Calculated properties

At the DFT (r2SCAN) level, Sr2PdLiAs2 (P-6m2, no. 187) (+1% uniaxial strain along [010], other dimensions held) shows an average distance from each atom to its closest neighbor of 2.774 angstrom, a minimum first-shell coordination distance d_min of As of 2.516 angstrom and a longest As–neighbour distance in the first coordination sphere of 2.529 angstrom.
According to DFT-PBEsol, MnAl (P4/mmm, no. 123) (-2.25% uniaxial strain along [001], other dimensions held) has an average distance from each atom to its closest neighbor of 2.557 angstrom, a minimum first-shell coordination distance d_min of Mn of 2.557 angstrom and a longest Mn–neighbour distance in the first coordination sphere of 2.726 angstrom.
At the DFT (r2SCAN) level, Y3PdNiCuGa3 (P-6, no. 174) (on the lattice of Y3PdNiCuAl3) shows an average distance from each atom to its closest neighbor of 2.710 angstrom and an average Ga-site bond length (12 nearest neighbors) of 2.961 angstrom.
At the DFT (r2SCAN) level, Zr6IrSb2 (P-62m, no. 189) (+2.4% biaxial strain in the (0001) plane, other dimensions held) shows an average distance from each atom to its closest neighbor of 2.905 angstrom, a minimum first-shell coordination distance d_min of Ir of 2.710 angstrom and a longest Ir–neighbour distance in the first coordination sphere of 2.710 angstrom.
According to DFT (r2SCAN), ZrW2VC4 (C2/m, no. 12) (remark: doubtful: the cells may differ in a second way, such as a distortion that only some of them made, so their differences needn't come from the stated change) has an average distance from each atom to its closest neighbor of 2.134 angstrom, a cell length a of 10.30 angstrom, a b-axis lattice constant of 3.090 angstrom, a lattice parameter c of 5.453 angstrom, a β angle of the conventional unit cell of 99.19 degrees and an average V-site bond length (6 nearest neighbors) of 2.169 angstrom.
According to DFT-PBEsol, HfRhCoGa (F-43m) (+2.4% shear strain between [110] and [001]) has an average distance from each atom to its closest neighbor of 2.615 angstrom, a minimum first-shell coordination distance d_min of Hf of 2.630 angstrom and a longest Hf–neighbour distance in the first coordination sphere of 2.675 angstrom.
According to DFT (r2SCAN), Al6Si5 (R-3c, no. 167) (on the lattice of Al6Ge5) has an average distance from each atom to its closest neighbor of 2.498 angstrom and a Si-site bond distance averaged over the first neighbor shell of 2.561 angstrom.
According to DFT (r2SCAN), NbCu3Al (Cmcm) (+1.5% uniaxial strain along [001], other dimensions held) has an average distance from each atom to its closest neighbor of 2.565 angstrom, a minimum first-shell coordination distance d_min of Nb of 2.635 angstrom and a longest Nb–neighbour distance in the first coordination sphere of 3.245 angstrom.